First-principles data

compound, space group, system, functional, remark, ΔE_f [eV]
PtTe, #166, "neutral point defect V(Pt), 28-site supercell, μ_Pt at the Pt-rich limit", GGA-PBEsol, doubtful, 1.90
Hf2ZrCN2, #164, "neutral point defect O(i), relative to the pure elements, supercell of 24 atoms", SevenNet-0 (machine-learned potential), -, -0.73
GeSi3O8, #10, "neutral point defect Si(Ge), relative to the pure elements, supercell of 48 atoms", AM05, doubtful: it includes the strain energy of another functional's geometry, -3.31
B20 PtAl, #198, "neutral point defect Al(Pt), 32-site supercell, μ_Al at the Al-rich limit", SCAN, doubtful: it includes the strain energy of another functional's geometry, -0.58